Computed values

When an F atom (bonded to Si of the surface; F-surface Si 1.59 Å; one of 3 alike) of reacted SF6 (split into F2S (on N) and 4 × F (on Si)) on bare β-Si3N4(0001) (coverage 0.67 per nm²) is calculated with HSE06 ΔSCF on r²SCAN+rVV10 geometries (remark: not checked against measurements; the surface is metastable, as it has a lower form; other products may be lower), the core-level F 1s binding-energy shift (relative to F bonded to S in gaseous SF6) is -3.51 eV.
We ran r²SCAN on r²SCAN+rVV10 geometries on a Cl atom (bonded to Si, and to Zr of the surface; one of 3 alike) of intact adsorbed Si2Cl6 on clean monoclinic ZrO2(-111) surface (0.75 nm⁻² coverage) (remark: at best metastable, as a reacted form is lower) and found that its Bader charge of Cl (ground state) is -0.71 e, its Bader charge of Cl (with the core hole, counting its charge) is -0.01 e, its adsorbate's gain of Bader electrons with the core hole (which overstates the charge transfer) is 0.18 and its range of the initial-state Cl 2p3/2 shifts over the like atoms (highest less lowest) is 0.36 eV.
We ran DLPNO-CCSD(T)/CBS//B3LYP-D4 plus ωB97M-V/SMD solvation on SiH(GeH3)(OH)-H + HF (Si-H cleavage in water, SiGe cluster model) (plus 3 explicit H2O, etchant conc. 1 M, proceeding associatively) (remark: this method missed its lab check; in ωB97M-V/SMD it lies below a neighboring minimum, so is no barrier from that side) and found that its Gibbs energy of the first transition state relative to the separated reactants (Si-F forms and 2 H transfers, 25 °C) is 70.0 kJ/mol.
We ran r²SCAN+rVV10 on rescaled rev-vdW-DF2 geometries on outward diffusion of chlorine at the Al-terminated γ-TiAl(110) surface (indices of the four-atom cell, 1.5 Cl atoms/nm², from its most stable site up to 2.15 Å deep to that on the surface) (remark: not checked against measurements; the slab may have a lower magnetic state; metastable, as a structure with a displaced host atom lies lower; the saddle leads to a state with a displaced host atom) and found that its overall barrier (without zero-point energy) is 0.18 eV.
When Hf0.5Zr0.5O2 in the antipolar Pbca structure with a cation-site Sn doping level of 6.25% (ε_xx = ε_yy = -2% referred to the polar phase's (001) plane, this phase's own lowest-energy orientation, one SQS realization, Hf15Zr15Sn2O64) is calculated with DFT-r2SCAN (remark: not checked against measurements), the energy relative to the polar Pca21 film is -34.8 meV per formula unit.
When CH3I/C54-TiSi2(131) (Si/Ti-terminated, axis convention a < b < c) is calculated with optB88-vdW//rev-vdW-DF2 (remark: the same calculation in rev-vdW-DF2 missed its lab check on binding energies), the harmonic free energy of adsorption at 10 Pa (200 °C) is 0.00 eV, the harmonic free energy of adsorption at 10 Pa (300 °C) is 0.22 eV and the harmonic free energy of adsorption at 10 Pa (400 °C) is 0.44 eV.
We ran DFT-HSE06 on substitutional platinum on the carbon site in silicon carbodiimide nitride (Aea2) (chemical potentials referenced to the elemental phases) (remark: a hybrid suits this metal reservoir poorly; not checked against measurements) and found that its formation energy with Fermi level in mid gap is 4.93 eV, its most stable charge with Fermi level in mid gap is 0.00 e, its formation energy with Fermi level at valence band top (charge +1) is 4.55 eV, its formation energy with Fermi level at valence band top (charge 0) is 4.93 eV, its formation energy with Fermi level at valence band top (charge -1) is 8.02 eV and its formation energy with Fermi level at valence band top (charge -2) is 11.89 eV.
When substitutional aluminum on the silicon site next to substitutional carbon on the silicon site in quartz (silicon(IV) oxide) (P3221) (overall spin moment 1 μB when the defect charge is 0, 0 μB when it is -1) is calculated with HISS, the mass-weighted displacement ΔQ between the charge states (0/-1) is 5.99 amu^½ Å and the largest displacement of an atom between the charge states (0/-1) is 0.69 Å.